Simulation summary

With optB88-vdW on rev-vdW-DF2 geometries, we obtain for an ordered monolayer of the carboxylic acid C3H6O2 (R-COOH → RCOO* + ½ H2, R = ethyl) on clean Cu(111) single-crystal surface (1-molecule cell, 4.55 molecules/nm²) (remark: this kind of calculation missed its lab check; such changes were mostly too negative; noisy by about 0.05 eV) a work function difference (coated minus uncoated) of -1.02 eV.

Calculations on an ordered monolayer of the carboxylic acid C13H10O2 (R-COOH → RCOO* + ½ H2, R = biphenyl-4-yl) on clean W(110) single-crystal surface (1-molecule cell, 3.54 molecules/nm²) with r2SCAN+rVV10 on rev-vdW-DF2 geometries (remark: this kind of calculation missed its lab check; such changes were mostly too negative; a carboxylate has bent over, and binds through its carbon too) yield a work function difference (coated minus uncoated) of -1.12 eV.

Calculations on an ordered monolayer of the sulfonic acid C6H6O3S (R-SO3H → RSO3* + H*, R = phenyl, H* on a surface anion) on bare α-Al2O3(0001) (2.56 molecules per nm², 1 per cell) with BEEF-vdW on rev-vdW-DF2 geometries (remark: this kind of calculation missed its lab check; such changes were mostly too negative) yield a ΔΦ (vacuum level shift, no band bending) of 0.29 eV.